Simulation summary

Task: estimate the optB88-vdW result for Zr2PtS3Se3 [P3m1].
Answer: volume 23 Å³/atom

Task: estimate the r²SCAN result for NaBrF2 [P63/mmc] (at p = 16 GPa).
Answer: volume 14 Å³/atom

Q: What does r²SCAN give for Ag2SnSTe2 [P3m1]?
A: The volume is 24 Å³/atom.

Q: What does Tersoff (force field) give for GeSi3 [P-4m2] (+0.75% (001) biaxial strain)?
A: The volume is 21 Å³/atom.